Simulation summary

Formula  Symmetry  System  Theory  Remark  Result
Ti$_{10}$Ga$_{3}$Sb$_{3}$  P$\bar{6}$2m, No. 189  -  r²SCAN+rVV10  -  compression modulus 126 GPa
CaY$_{16}$Zn$_{7}$S$_{32}$  P$\bar{4}$3m, No. 215  (100) facet  r2SCAN meta-GGA  may be polar  surface energy γ 0.75 J m⁻²